Compound  Space group  Case  Method  Result
cubic aluminum phosphide  -  Ti_i center  DD-RSH-CAM  r_min(Ti–P), charge state q = +3 2.38 Å; r_min(Ti–Al), charge state q = +2 2.59 Å
cubic indium phosphide  F-43m, cubic  Ti_i center  HSE06  r_min(Ti–P), charge state q = +4 2.41 Å; r_min(Ti–P), charge state q = +2 2.47 Å; r_min(Ti–In), charge state q = +1 2.76 Å